DFT results

* α-cristobalite SiO2(101) with 4.9 single silanols per nm², band of the antisymmetric Al-C stretch of CH3 bonded to two Al (mixed with the symmetric Al-C stretch of CH3 bonded to Al; one mode per cell) at the reacting site after the step O-SiMe3* + Al2Me6 → O-Al2Me5* + SiMe4 (earlier: SiMe3(NMe2) binds at O-H and loses NMe2 as HNMe2), 1.6 nm² cell: r²SCAN+rVV10 (remark: not checked against measurements; the product may have lower forms) IR intensity per cell from the dynamic dipole normal to the surface 2.2 km/mol
* otherwise H-terminated Si(110), band of the Si-H stretch of SiH bonded to three Si (mixed with the Ge-H stretch of GeH3 bonded to Si; 3 modes per cell) at the reacting site after the step Ge2H6(g) → GeH3* + GeH3* (at two bonded surface atoms (bare Si and bare Ge)), cell area 1.3 nm²: PBEsol (remark: not checked against measurements; the product may have lower forms; rough, from few k-points) I$_{IR}$ per cell (in-plane, x + y) 520 km/mol
* InGaZnO$_{4}$ (amorphous, surface OH: 6.9 nm⁻²), band of the O-H stretch of weakly hydrogen-bonded OH bonded to two Zn (the lower in wavenumber of 2 such; one mode per cell) at the reacting site before the step O-MoO2Cl* + H2O → O-MoO2(OH)* + HCl (earlier: MoO2Cl2 binds at O-H and loses Cl as HCl), cell area 1.2 nm²: PBEsol (remark: not checked against measurements; one small patch, and a learned potential made the glass; rough, from few k-points) I$_{IR}$ per cell (in-plane, x + y) 1300 km/mol
* β-Si$_{3}$N$_{4}$(0001) surface terminated with 6.0 NH$_{2}$ and 6.0 NH per nm², band of the bend of CH bonded to two C (the 6th highest in wavenumber of 9 such; one mode per cell) at the reacting site after the step N-H* + SiPh(OMe)3 → N-SiPh(OMe)2* + MeOH, cell area 1.5 nm²: PBEsol (remark: not checked against measurements; the product may have lower forms) IR intensity per cell from the dynamic dipole normal to the surface 0.6 km/mol
* Ru(0001) (clean), band of the bend of CH bonded to two C and Ru (mixed with the C-C stretch of CH bonded to two C and Ru; the 3rd highest in wavenumber of 7 such; one mode per cell) at the reacting site after the step C5H5* → C5H4* + H* (earlier: Cp is adsorbed alone), cell area 1.0 nm²: rev-vdW-DF2 (remark: not checked against measurements; the product may have lower forms) IR intensity per cell from the dynamic dipole normal to the surface 0.1 km/mol
* Mo(110) (clean), band of the antisymmetric C-H stretch of CH3 bonded to three Mo (one mode per cell) at the reacting site after the step OMe* → O* + CH3* (earlier: OMe is adsorbed alone), cell area 1.1 nm²: PBEsol (remark: not checked against measurements; the product may have lower forms) IR intensity per cell from the dynamic dipole normal to the surface 0.0 km/mol